First-principles data

## LiSrBi (No. 194)
SOGGA11 results
second-order elastic constant C13: 15.65 GPa
second-order elastic constant C33: 38.88 GPa
second-order elastic constant C44: 24.93 GPa
optical transition energy (median): 2.883 eV
Poisson's ratio (Voigt–Reuss–Hill average): 0.175
longitudinal sound speed in the polycrystalline material: 3.335 km/s

## NaRbK₂OI₂ (No. 107)
SCAN+rVV10 results
effective mass of electrons: 0.35 m_0